Compound, Symmetry, Case, Theory, Remark, Net spin moment of the cell [μB], Largest spin moment on one atom [μB]
Y₂Ni₂O₇, Fd3̄m, "phosphorus-on-oxygen substitution (P_O) (next to 2 Ni), 1 in 28", DFT-PBEsol, "doubtful: the moment doesn't fit the electron count, so bands are partly filled on this k-mesh", 4.889, 0.653
kesterite CZGS, I4̄, "cobalt-on-germanium substitution (Co_Ge), 1 in 5", DFT-PBEsol, -, 1, 1.038
YIrZn₄, F4̄3m, "neutral iridium vacancy (V_Ir), 24-atom cell", DFT-HSE06, doubtful, 0.250, 0.019
WPbO₄, P2₁3, "bismuth-on-tungsten substitution (Bi_W), 1 in 4", DFT (LDA), doubtful, 0.357, 0.072
AlB4P3As2, R3m, "Ge substituting for P (site 1 of 3), 1 in 12", DFT-PBEsol, "doubtful: the moment doesn't fit the electron count, so bands are partly filled on this k-mesh", 0.540, 0.035
CaNi₂P₂O₈, R3̄, "neutral oxygen vacancy (V_O) (1-fold site), 52-atom cell", r2SCAN+rVV10, -, 0.000, 1.703
CuFe2S3, Pnma, "neutral H interstitial, 24-atom cell", DFT-PBEsol, doubtful, 0.085, 0.728
YCu₃Se₃, R3̄, "magnesium-on-copper substitution (Mg_Cu), 1 in 12", DFT-r2SCAN, "doubtful: the moment doesn't fit the electron count, so bands are partly filled on this k-mesh", 0.594, 0.090